At the LDA level, Cu$_{2}$ScGaO$_{4}$ (#164) shows a volume of 11.5 Å³ per atom.
According to PBEsol, NiCoRuAl$_{3}$ (#99) has a theoretical band gap of 0.00 eV.
According to PET-MAD-S 1.6+D3(BJ) (machine-learned potential), CuHFCl (R3m) (+2% biaxial strain in the (0001) plane) has a volume of 17.5 Å³ per atom.
At the PBE level, Zn$_{2}$SSe (#186) shows a volume of 21.9 Å³ per atom.
According to HSE06@PBE, Sn$_{3}$GeSi$_{2}$N$_{8}$ (#5) (+0.8% uniaxial strain along [010]) has a theoretical band gap of 2.11 eV.
At the PBEsol level, Pb7S5Te2 (C2/m) (remark: doubtful: the gap is so narrow that the bands may be inverted) shows a mean electron mass of 0.12 electron masses.
According to SevenNet-l3i5 (machine-learned potential), Cu$_{2}$NiAl (#225) has an energy of formation of -0.22 eV per atom.
According to revPBE+D3(BJ), Na$_{2}$CaOF$_{2}$ (#123) (+1% uniaxial strain along [001], other dimensions held) has an energy relative to the unstrained cell of 0.776 meV/atom and a uniaxial stress, positive in tension of 1.424 GPa.